| Compound | Space group | System | Functional | Surface energy [J/m2] |
|---|---|---|---|---|
| Ca₃VN₃ (001) surface | Cmcm | t_film = 7.5 Å | r²SCAN+D3(BJ) | 1.19 |